Calculated properties

HSE06-D3(BJ) on r²SCAN+rVV10 geometries predicts that free-standing pristine monolayer 1H-MoSe2 (in a periodic sheet of 81 atoms) has a calculated gap between the filled and empty levels at Γ of 1.92 eV.
PBE0-D3(BJ)/SMD//B3LYP-D4 gives the aqueous cleavage of the Zr-N bond of Zr(OH)3-NHZr(OH)3 (a cluster model of the oxidised surface of a nitride of Zr) by OH⁻ (3 further explicit waters, etchant at 1 mol/L, hydrolysis) (remark: this method missed its lab check; no saddle was found, so a constrained structure stands in for it; includes the metal's uptake of water; the metal may hold too few waters; forms with a further bridge, which can be much lower, were left out) a Gibbs energy of the transition state relative to the separated reactants (Zr-N breaks, 25 °C) of -93.0 kJ/mol.
LAK on r²SCAN geometries predicts that an O atom (bonded to 2 Ga and 2 Zn; 3.35 Å from the defect) at an O vacancy holding one H (charge -1; as H on metal; the missing O was bonded to 1 In and 3 Zn; nearest metals In at 1.4 Å, Zn at 2.2 Å, Zn at 2.4 Å, Zn at 3.0 Å and In at 3.2 Å) in amorphous InGaZnO4 (remark: such values missed their lab check; a learned potential made the glass; metals trap two of the electrons, and in HSE06 such forms are almost never as stable as charge +1; includes a lasting rearrangement of the glass; the sign means little, as η is near 1) has a quadrupole coupling C_Q of ¹⁷O of -4.10 MHz.
B3LYP-D4/C-PCM gives the second transition state in the aqueous cleavage of the Si-Si bond of SiH2(OH)-Si(SiH3)3 (a cluster model of silicon) by F⁻ (3 further explicit waters, etchant at 1 mol/L, associative path; at this point: Si-Si breaks) a Si-Si distance (bond to the leaving group) of 2.752 Å and a magnitude of the imaginary frequency of 114 cm-1.
r²SCAN gives an O atom (bonded to 2 Ga and 1 Zn; to 2 Ga and 2 Zn without the defect; 3.34 Å from the defect) at an O vacancy holding one H (charge -1; as H on metal; the missing O was bonded to 1 In and 2 Zn; nearest metals Zn at 1.9 Å, Zn at 1.9 Å, In at 2.5 Å, Zn at 3.0 Å and Ga at 3.1 Å) in amorphous In-Ga-Zn oxide (In:Ga:Zn = 1:1:4) (remark: not checked against measurements; a learned potential made the glass; metals trap two of the electrons, and in HSE06 such forms are almost never as stable as charge +1; includes a lasting rearrangement of the glass; without the cell's charged background, about 0.2 eV higher per unit of positive charge; with the core hole its sign may differ) an initial-state O 1s binding-energy shift (relative to its element's mean in the defect-free film) of 0.28 eV and an initial-state O 1s binding-energy shift (relative to the same atom without the defect) of -0.41 eV.
B2GP-PLYP-D3(BJ)//ωB97X-D3(BJ) gives the dissociative attachment process e + MoCl3Br → Cl + MoCl2Br⁻ in the gas phase (remark: not checked against measurements) a thermochemical threshold energy at 0 K of 1.06 eV.
B2GP-PLYP-D3(BJ)//ωB97X-D3(BJ) predicts that gaseous Zr(NEtMe)2⁻ (doublet, anion of: bis(ethylmethylamido)zirconium) (remark: spin-contaminated) has an electronic energy of the quartet relative to the doublet of 0.51 eV.
DD-r²SCAN gives Ru_Hf in monoclinic hafnium dioxide in No. 14 (net spin 0 μB at charge -2 and 1 μB at charge -3) (remark: a lower electronic state was found; one charge is never the lowest (negative U); one vibration describes it poorly; such values missed their lab check) a Huang Rhys factor (charge -2, from the geometry of charge -3) of 96, an effective phonon energy (charge -2, along the -2/-3 configuration coordinate) of 27 meV and an effective phonon energy (charge -3, along the -2/-3 configuration coordinate) of 21 meV.
r²SCAN ΔSCF on r²SCAN+rVV10 geometries predicts that an F atom (in F6Mo; bonded to Mo; one of 2 alike) of reacted MoF6 (turned into F6MoO (with O from the slab, on Al)) on amorphous Al2O3 with a surface fluorine density of 7.2 nm⁻² (coverage 0.90 per nm²) (remark: not checked against measurements; one small patch, and a learned potential made the glass; the surface is metastable, as it has a lower form; other products may be lower) has an initial-state part of the F 1s shift (relative to F bonded to Mo in gaseous MoF6) of -0.06 eV.
ωB97M-V/SMD//B3LYP-D4 predicts that the first transition state in the aqueous cleavage of the Ga-Sb bond of Ga(OH)2(H2O)-SbH2 (a cluster model of GaSb) by H3PO4 (3 further explicit waters, etchant at 1 mol/L, a path on which the metal first binds the new group; at this point: Ga-O forms) has a Ga-Sb Wiberg bond order (bond to the leaving group) of 1.04, an intrinsic atomic orbital charge on the central Ga of 0.94 e, an intrinsic atomic orbital charge on the leaving Sb of 0.21 e and a Ga-O Wiberg bond order (forming bond) of 0.17.
rev-vdW-DF2//r²SCAN+rVV10 gives the reaction O-H* + MoOF4 → O-MoF4(OH)* on O-terminated TiN(111) with 1 ML O on the sites of the next N layer and H on 1/3 of the O atoms (0.93 nm² cell) (remark: not checked against measurements) a reaction energy (from the separated reactants to the adsorbed products) of -0.97 eV.
rev-vdW-DF2 predicts that OH adlayer on the Si/Ti-terminated Ti5Si3(0001) surface (1.44 nm² cell) (remark: the surface itself rearranges) has a work function (8.3 per nm²) of 3.74 eV, a mean Bader charge per adsorbate (8.3 per nm²) of -0.72 e, a work function (12.5 per nm²) of 4.49 eV and a mean Bader charge per adsorbate (12.5 per nm²) of -0.71 e.
HSE06-D3(BJ)//r²SCAN+rVV10 predicts that the etch step (*N)2(*NH)SiH + H2O(g) → (*N)2(*NH)Si(OH) + H2(g) (H2O replacing H) on (0001) surface of β-Si3N4 terminated by NH2 (6.0 nm⁻²) and NH (6.0 nm⁻²) (1.50 nm² cell) has a calculated gap of the thin slab with its surface states (before the step) of 4.24 eV, a highest occupied level of the slab (before the step, relative to vacuum) of -4.95 eV, a lowest unoccupied level of the slab (before the step, relative to vacuum) of -0.71 eV, a calculated gap of the thin slab with its surface states (at the transition state) of 4.26 eV, a calculated gap of the thin slab with its surface states (after the step, with any gaseous product gone) of 4.36 eV and a highest occupied level of the slab (after the step, with any gaseous product gone, relative to vacuum) of -5.10 eV.
ωB97M-V//r²SCAN+rVV10 gives an inhibitor layer of HCOOH (bound by HCOOH + OH* → CHO2* + H2O) on model SiOCH: methylated a-SiO2, 2.8 Si-CH3 nm⁻², 1.4 OH nm⁻² (1.45 nm² cell) (remark: r2SCAN+rVV10 missed its lab check on layers' densities and losses; one patch of a glass that a learned potential made; the slab may have a lower form) a reaction energy per added molecule (from 0 to 0.7 per nm²) of 0.03 eV.
GGA-PBEsol gives polar orthorhombic (Pca21) HfO2 with Zr on 75% of the cation sites (stress-free, one quasi-random Zr24Hf8O64 cell) (remark: not checked against measurements) a mean optical permittivity of 5.43.
ωB97M-V//ωB97X-D3(BJ) predicts that the gas-phase dissociative electron attachment e⁻ + HfCp(NH2)2 → HfCp(NH2)⁻ + NH2 (remark: not checked against measurements) has a thermochemical threshold energy at 0 K of 4.13 eV.
optB88-vdW//rev-vdW-DF2 predicts that CH3CCH adsorbed on Si-terminated MnP-type RhSi(011) (axes b < a < c) (remark: the same calculation in rev-vdW-DF2 missed its lab check on binding energies) has a harmonic free energy of adsorption at 10 Pa (200 °C) of -0.69 eV, a harmonic free energy of adsorption at 10 Pa (300 °C) of -0.42 eV and a harmonic free energy of adsorption at 10 Pa (400 °C) of -0.15 eV.
r²SCAN+rVV10 predicts that the reaction MoF6 → MoF5* + F* on bare cubic TaN(100), distorted (1.54 nm² cell) (remark: not checked against measurements; its electronic state is in doubt; the ideal slab's distortion is peculiar to this cell) has a reaction energy (from the separated reactants to the adsorbed products) of -8.44 eV.
RPBE//rev-vdW-DF2 gives an adlayer of atomic H on Al/Ir-terminated IrAl(110) (1.02 nm² cell) (remark: not checked against measurements) a mean formation energy per adsorbate (15.6 per nm², against H2(g)) of -0.41 eV, a mean formation energy per adsorbate (17.6 per nm², against H2(g)) of -0.29 eV, a mean formation energy per adsorbate (21.5 per nm², against H2(g)) of -0.09 eV and a mean formation energy per adsorbate (23.5 per nm², against H2(g)) of -0.01 eV.
rev-vdW-DF2 predicts that the reaction Rh(acac)2* → Rh(acac)* + acac* on Rh(111) (acac: acetylacetonate) (remark: this method puts whole depositions too far uphill) has a reaction energy (each species adsorbed separately) of 0.80 eV.
PBE0-D3(BJ)/SMD//B3LYP-D4 predicts that the aqueous reaction HF + H8OSi4 (SMILES O[SiH]1[SiH2][SiH2][SiH2]1) → SiHF(OH)(SiH2SiH2SiH3) (undissociated molecules at 1 mol/L in pure water, no explicit solvent) (remark: checked against only a few measurements; the continuum hydrates HF too weakly) has a Gibbs energy of reaction at 25 °C of -140.9 kJ/mol.
r²SCAN+rVV10 gives cubic rocksalt (B1) GaN with calcium and titanium substituting 25% and 25% of the cations, respectively (stress-free, one quasi-random Ga24Ca12Ti12N48 cell) (remark: this method missed its lab check) an energy relative to the wurtzite phase of 240.4 meV per formula unit.
r²SCAN gives the bcc niobium (110)/(114) grain boundary (Σ3, asymmetric tilt about [1-10]) (remark: this method missed its lab check) a grain boundary energy of 1.051 J/m² and an excess volume per area of 0.12 Å.
r²SCAN predicts that P_i in paratellurite (tellurium dioxide) (remark: this charge state isn't settled) has a distance from the P atom to its nearest neighbour, O (charge +5) of 1.53 Å, a distance from the P atom to its nearest neighbour, O (charge +4) of 1.52 Å, a distance from the P atom to its nearest neighbour, O (charge +3) of 1.51 Å, a distance from the P atom to its nearest neighbour, O (charge +1) of 1.54 Å and a distance from the P atom to its nearest neighbour, O (charge -1) of 1.56 Å.
r²SCAN+rVV10 predicts that hydroxylated cubic bixbyite In2O3(111) (initial bridging OH density 3.4 nm⁻²) at an adsorbed HF coverage of 2.3 nm⁻² (1.78 nm² cell) (remark: a rebuilt layer, which a real surface needn't reach; from a provisional projection) has a mean H-O ICOHP (added H bonded to 1 O) of -9.12 eV and a mean H-O bond order ICOBI (added H bonded to 1 O) of 0.75.
r²SCAN+rVV10 on rescaled rev-vdW-DF2 geometries predicts that S in place of one Si atom 3.0 Å below the Si-terminated NiSi2(111) surface (remark: the same calculation in rev-vdW-DF2 missed its lab check on pure metals) has a substitution energy (S taken from gaseous H2S minus H2, Si returned to solid Si) of 1.61 eV and a segregation energy (from the like site 4.6 Å deep, negative if this site is favored) of 0.04 eV.
unimolecular rate theory on PBE0-D3(BJ) predicts that gaseous cyclo[C(CH3)CH2CH2CH2CH] (10 Pa in 100 Pa of N2) (remark: the same calculation in ωB97M-V missed its lab check on main-group rates; faster routes may be missing) has a log10 of the total one-step unimolecular decomposition rate in s⁻¹ (100 °C) of -20.2, a log10 of the total one-step unimolecular decomposition rate in s⁻¹ (200 °C) of -13.2, a log10 of the total one-step unimolecular decomposition rate in s⁻¹ (300 °C) of -8.7, a log10 of the total one-step unimolecular decomposition rate in s⁻¹ (400 °C) of -5.5 and a temperature at which the total one-step unimolecular decomposition rate reaches 0.01 s⁻¹ of 555 °C.
HSE06 ΔSCF on r²SCAN geometries predicts that an O atom (neighbours Ga at 1.88 Å (which has 4 O), Ga at 1.94 Å (4 O), In at 2.16 Å (5 O), Zn at 2.29 Å (4 O); 2.33 Å from the defect) at an O vacancy (charge +2; the missing O was bonded to 2 Ga and 1 Zn; nearest metals Zn at 2.2 Å, Ga at 2.3 Å, Ga at 2.3 Å, Ga at 3.0 Å and Ga at 3.2 Å) in non-crystalline In–Ga–Zn oxide with [In]:[Ga]:[Zn] = 1:2:1 (remark: not checked against measurements; a learned potential made the glass; without the cell's charged background, about 0.2 eV higher per unit of positive charge) has a core-level O 1s binding-energy shift (relative to its element's mean in the defect-free film) of 0.99 eV.
B3LYP-D4/C-PCM predicts that the first transition state in the aqueous cleavage of the Si-Si bond of SiH2(OH)-SiH2OH (a cluster model of silicon) by water (3 further explicit waters, in pure water, associative path; at this point: Si-O forms and 2 H transfers) has a Si-Si distance (bond to the leaving group) of 2.352 Å, a magnitude of the imaginary frequency of 711 cm-1, a Si-O distance (forming bond) of 1.852 Å and an angle between the forming bond and the bond to the leaving group of 96 degrees.
PBEsol on HSE06 geometries gives C_i in AlN (aluminum nitride) (charge 0, spin 1, about Cs symmetry, nucleus: Al with 4 N at 1.92 to 1.96 Å, 2.49 Å from the atom with the most spin) (remark: the ground state is unsure) a quadrupole coupling eQVzz/h of ²⁷Al of 4.33 MHz and a net spin on the atom (in its Voronoi cell) of 0.026 electrons.
r²SCAN on r²SCAN+rVV10 geometries gives reacted Si2Cl6 (split into Cl5Si2 (on Si) and Cl (on Si)) on bare Si(100), with buckled dimers (p(2×2)) (coverage 0.85 per nm²) (remark: other products may be lower) a shift of the vacuum level by the adsorbate (relative to the adsorbate-free surface) of -0.03 eV.
r²SCAN-D4//ωB97X-D3(BJ) (ωB97X-V for some structures) gives the gas-phase oxidative addition Ru(PhEt) + NH3 → RuH(PhEt)(NH2) (PhEt: ethylbenzene) (remark: the same calculation in ωB97M-V missed its lab check on transition metals' reaction enthalpies) a reaction enthalpy at 298 K of -197.9 kJ/mol.